Computed values

2H-SnS₂, pressurized to 4.5 GPa / HSE06+D3(BJ) / calculated minimum vertical band gap 2.783 eV; vs measured: SnS2 (CdI2 type, P-3m1) at ambient pressure: smallest direct gap = 2.88 eV (single crystal, forbidden direct transitions, optical absorption)
Pb₃CdS₂Se₂ [R3m], uniaxial [112̄0] strain of -3% / SCAN+rVV10 / calculated minimum vertical band gap 1.015 eV
NaSrP [R3̄m] / GW (G0W0 from r2SCAN) / calculated minimum vertical band gap 1.830 eV
BeCd₃S₂Se₂ [R3m], (101̄0) plane strained biaxially by +1% / DFT-LDA / calculated minimum vertical band gap 0.545 eV
Ba3Bi2 [P-3m1] / r2SCAN meta-GGA / calculated minimum vertical band gap 0.794 eV
Sr₂OTe [P4/nmm] / evGW@r2SCAN / calculated minimum vertical band gap 3.620 eV
Sc₂InGaN₄ [P3m1] / GW (G0W0 from r2SCAN) / calculated minimum vertical band gap 2.477 eV
SbN₉ [R3̄] / r2SCAN+rVV10 / calculated minimum vertical band gap 3.066 eV
Cd₂AsCl [I4̄2d] / HISS / calculated minimum vertical band gap 1.848 eV / Voigt–Reuss–Hill shear modulus 9.63 GPa / E_Hill 26.47 GPa / c11 37.81 GPa / c12 32.95 GPa / c13 31.06 GPa
CaHfSiO5 [C2/c] / HSE06 hybrid DFT / calculated minimum vertical band gap 6.786 eV
InGaAlN₃ [Cm], (010) plane strained biaxially by +1.6% / DFT-LDA / calculated minimum vertical band gap 1.049 eV
Y2CN2O2 [P-3m1], +3% biaxial strain in the (0001) plane / DD-RSH-CAM / calculated minimum vertical band gap 5.995 eV